According to r²SCAN+U+rVV10, Cd1 I6 Mn2 (P$\bar{3}$1m, #162) has a mean atomic volume of 34.6 Å3/atom.